A neutral N vacancy in Ti2CN [R-3m] (28-atom cell, from the pure elements) was studied in PBEsol, where its ΔEf equals 2.70 eV.
A neutral O vacancy (3-fold site) in M'-YTaO4 [P2/c] (24-atom cell, from the pure elements) was studied in PBEsol, where its ΔEf equals 6.65 eV.
The V_In^× defect (site 4 of 4) in orthorhombic In4PAs3 [Cmm2] (32-atom supercell, referenced to the pure elements) was studied in PBE (remark: doubtful), where its ΔEf equals 3.51 eV.
Within PBE, the V_C^× defect in tetragonal Si2CGe [P-4m2] (32-atom supercell, referenced to the pure elements) (remark: doubtful) is found to have a ΔEf of 0.37 eV.